Calculated properties

## Si3≡Si• dangling bond near the HfO2/Si(001) interface, 0.7 Å into the Si from interface 2, the lower (001) face of Si against HfO2, total charge +1, reaction: Si-H + H in a bond of the channel → bare Si + H2
HSE06 hybrid DFT results
remark: one path at one site in one model; this method missed its lab check
forward barrier: 0.91 eV
reverse barrier: 0.43 eV
reaction energy (final less initial state): 0.48 eV